Calculated properties

With r2SCAN + T-matrix and Boltzmann transport, we obtain for interstitial titanium (Tiᵢ) in 4H-SiC (No. 186) (4H, q = +2, S = 2/2, phonon–free-carrier scattering neglected, nd = 1×10²⁰ cm⁻³, T = 300 K, relaxation-time approximation) (remark: this method missed its lab check on dopants that give free carriers; the defect's scattering is probably a little low; leaves out scattering by the defect's spin or reorientation) a cut-off frequency below which phonon modes account for 50% of the lattice heat conduction of 2.7 THz and a mean free path below which phonons carry 50% of the heat of 1300 nm.
With PBEsol (partly with r2SCAN force constants) + T-matrix and Boltzmann transport, we obtain for a substitutional manganese atom (Mn_Si) in diamond cubic Si (No. 227) (within the relaxation time approximation at 300 K, 1 × 10^20 defects per cm^3, each with charge +1 and 2 unpaired electrons, no scattering by free carriers) (remark: the same calculation in r2SCAN missed its lab check on dopants that give free carriers; leaves out scattering by the defect's spin or reorientation; from a small supercell, whose images affect the defect strongly; sensitive to a small gap between the defect's levels) a cut-off frequency below which phonon modes account for 50% of the lattice heat conduction of 1.4 THz and a mean free path below which phonons carry 50% of the heat of 1600 nm.
Calculations on interstitial zinc (Znᵢ) in zinc blende AlP (q = +2, defect density 1×10²⁰ cm⁻³, RTA at 300 K, without phonon-carrier scattering) with r2SCAN + T-matrix and Boltzmann transport (remark: this method missed its lab check on dopants that give free carriers; the defect's scattering is probably a little low) yield a cut-off frequency below which phonon modes account for 50% of the lattice heat conduction of 2.1 THz and a mean free path below which phonons carry 50% of the heat of 250 nm.
Calculations on interstitial Ni in monoclinic ZrO2 (P21/c) (charge +2, no free-carrier scattering, 1e20 defects/cm³, 300 K, relaxation-time approximation) with r2SCAN + T-matrix and Boltzmann transport (remark: this method missed its lab check on dopants that give free carriers; the defect's scattering is probably a little low; the host's anharmonic force constants fit less well than usual) yield a cut-off frequency below which phonon modes account for 50% of the lattice heat conduction of 2.7 THz and a mean free path below which phonons carry 50% of the heat of 26 nm.
With r2SCAN + T-matrix and Boltzmann transport, we obtain for a substitutional tellurium atom (Te_Ge) in diamond-cubic Ge (No. 227) (defect charge q = 0, n_def = 1 × 10^20 cm^-3, T = 300 K, RTA solution) (remark: this method missed its lab check; sensitive to a small gap between the defect's levels) a cut-off frequency below which phonon modes account for 50% of the lattice heat conduction of 1.1 THz and a mean free path below which phonons carry 50% of the heat of 630 nm.
With r2SCAN + T-matrix and Boltzmann transport, we obtain for a substitutional hafnium impurity at the indium site (Hf_In) in wurtzite InN (No. 186) (q = +1, defect density 1×10²⁰ cm⁻³, RTA at 300 K, without phonon-carrier scattering) (remark: this method missed its lab check on dopants that give free carriers; the defect's scattering is probably a little low) a cut-off frequency below which phonon modes account for 50% of the lattice heat conduction of 2.3 THz and a mean free path below which phonons carry 50% of the heat of 200 nm.
Calculations on a substitutional bismuth impurity at the gallium site (Bi_Ga) in α-GaN (q = +2, defect density 1×10²⁰ cm⁻³, RTA at 300 K, without phonon-carrier scattering) with HSE06 (partly with r2SCAN force constants) + T-matrix and Boltzmann transport (remark: the same calculation in r2SCAN missed its lab check on dopants that give free carriers; the defect's scattering is probably a little low; from a small supercell, whose images affect the defect strongly) yield a cut-off frequency below which phonon modes account for 50% of the lattice heat conduction of 1.9 THz and a mean free path below which phonons carry 50% of the heat of 530 nm.
Calculations on interstitial Al in ZnInGaO4 (R3m) (ordered model, charge +3, no free-carrier scattering, 1e20 defects/cm³, 300 K, relaxation-time approximation) with PBEsol (partly with r2SCAN force constants) + T-matrix and Boltzmann transport (remark: the same calculation in r2SCAN missed its lab check on dopants that give free carriers; the defect's scattering is probably a little low; the real, disordered material conducts heat much less well) yield a cut-off frequency below which phonon modes account for 50% of the lattice heat conduction of 1.1 THz and a mean free path below which phonons carry 50% of the heat of 310 nm.
Calculations on a substitutional bismuth impurity at the indium site (Bi_In) in cubic In₂O₃ (indium site of C2 point symmetry, charge q = +2, scattering from mobile carriers omitted, [defect] = 1 × 10²⁶ m⁻³, temperature 300 K, relaxation-time approx.) with HSE06 (partly with r2SCAN force constants) + T-matrix and Boltzmann transport (remark: the same calculation in r2SCAN missed its lab check on dopants that give free carriers; the defect's scattering is probably a little low) yield a cut-off frequency below which phonon modes account for 50% of the lattice heat conduction of 1.4 THz and a mean free path below which phonons carry 50% of the heat of 120 nm.
Calculations on a substitutional selenium impurity at the oxygen site (Se_O) in baddeleyite-type HfO₂ (3-fold O site, charge state 0, Se displaced off the site, 1e20 cm⁻³, at 300 K, in the relaxation-time approximation) with HSE06 (partly with r2SCAN force constants) + T-matrix and Boltzmann transport (remark: the same calculation in r2SCAN missed its lab check; the host's anharmonic force constants fit less well than usual) yield a cut-off frequency below which phonon modes account for 50% of the lattice heat conduction of 2.1 THz and a mean free path below which phonons carry 50% of the heat of 38 nm.
With PBEsol (partly with r2SCAN force constants) + T-matrix and Boltzmann transport, we obtain for interstitial Fe in BN (F-43m) (charge -1, 1 unpaired electron, no free-carrier scattering, 1e20 defects/cm³, 300 K, relaxation-time approximation) (remark: the same calculation in r2SCAN missed its lab check on dopants that give free carriers; the defect's scattering is probably a little low; leaves out scattering by the defect's spin or reorientation; may not be converged in the phonon mesh; from a small supercell, whose images affect the defect strongly; sensitive to a small gap between the defect's levels) a cut-off frequency below which phonon modes account for 50% of the lattice heat conduction of 9.5 THz and a mean free path below which phonons carry 50% of the heat of 60 nm.
With r2SCAN + T-matrix and Boltzmann transport, we obtain for a substitutional lanthanum impurity at the gallium site (La_Ga) in corundum-type Ga₂O₃ (neutral charge state, relaxed off-site La, defect density 1e20 cm^-3, relaxation time approximation at 300 K) (remark: this method missed its lab check; the change in the bonds probably reaches beyond the atoms calculated) a cut-off frequency below which phonon modes account for 50% of the lattice heat conduction of 2.3 THz and a mean free path below which phonons carry 50% of the heat of 61 nm.
With HSE06 (partly with r2SCAN force constants) + T-matrix and Boltzmann transport, we obtain for a substitutional bromine impurity at the oxygen site (Br_O) in wurtzite ZnO (q = +1, defect density 1×10²⁰ cm⁻³, RTA at 300 K, without phonon-carrier scattering) (remark: the same calculation in r2SCAN missed its lab check on dopants that give free carriers; the defect's scattering is probably a little low) a cut-off frequency below which phonon modes account for 50% of the lattice heat conduction of 1.7 THz and a mean free path below which phonons carry 50% of the heat of 150 nm.
With PBEsol (partly with r2SCAN force constants) + T-matrix and Boltzmann transport, we obtain for Ni on In's site in zinc-blende InAs (F-43m) (neutral, 3 unpaired electrons, 1e20 defects/cm³, 300 K, relaxation-time approximation) (remark: the same calculation in r2SCAN missed its lab check; leaves out scattering by the defect's spin or reorientation; the change in the bonds probably reaches beyond the atoms calculated; from a small supercell, whose images affect the defect strongly; the host's gap nearly or wholly closes in this functional; sensitive to a small gap between the defect's levels) a cut-off frequency below which phonon modes account for 50% of the lattice heat conduction of 0.92 THz and a mean free path below which phonons carry 50% of the heat of 320 nm.
Calculations on a substitutional lanthanum atom (La_C) in C (No. 227) (RTA solution at 300 K, charge-neutral centers with 1 unpaired electron, N_def = 1×10^20 cm^-3) with r2SCAN + T-matrix and Boltzmann transport (remark: this method missed its lab check; leaves out scattering by the defect's spin or reorientation; rough, as its electronic state depends on the k-points; the force constants are rough) yield a cut-off frequency below which phonon modes account for 50% of the lattice heat conduction of 12 THz and a mean free path below which phonons carry 50% of the heat of 120 nm.